Within optPBE-vdW, Zn<sub>2</sub>SnSiAs<sub>4</sub> (I-4, tetragonal) is found to have a volume per atom of 24.6 Å^3/atom.